SiHMe3 adsorbed on Si(100)-(2×1), with one F on each dimer atom (coverage 0.85 per nm², reacted: split into SiC3H9F (with F from the surface, unbound) and H (on Si), 1 Si-H bond opened) was studied in RPBE-D3//r²SCAN+rVV10 (remark: not checked against measurements; other products may be lower), where its reactive adsorption energy from the gas (negative if exothermic) equals -0.87 eV. AlMe3 adsorbed on dried amorphous SiO2, with strained, exposed Si and 1.4 free OH per nm² (coverage 0.69 per nm², reacted: split into AlC2H6 (on O) and CH3 (on Si), 1 Al-C bond opened) was studied in RPBE-D3//r²SCAN+rVV10 (remark: the same calculation in r2SCAN+rVV10 missed its lab check; one small patch, and a learned potential made the glass; counts from the monomer, though the vapour can be largely dimers; the surface is metastable, as it has a lower form; other products may be lower), where its reactive adsorption energy from the gas (negative if exothermic) equals -3.35 eV.